Computed values

* Bi(NH3)6(H2O)³⁺ (aq), capped octahedral, singlet: B3LYP-D4/C-PCM with no outer waters r(O–H) for the most positive H 0.970 Å, zero-point vibrational energy 653.8 kJ mol⁻¹, coordination number of bismuth 7